Simulation summary

Crystal, Space group, Functional, Remark, Result
Ga15FeSe16, P3m1, optB88-vdW, -, largest single-site spin moment (m_max) 2.886 μ_B
ScTiCo4, F-43m, DFT (PBE), -, cell parameter a 6.769 Å
Sb4Se3Te3, Pmn2_1, PET-MAD-S 1.6+D3(BJ) (machine-learned potential), without LO-TO splitting, ω_max(Γ) 210 cm^-1
Sn2GeSeTe2, P3m1, WC, -, theoretical width of the largest electronic gap close to EF 0.333 eV; theoretical energy gap between occupied and unoccupied states 0.333 eV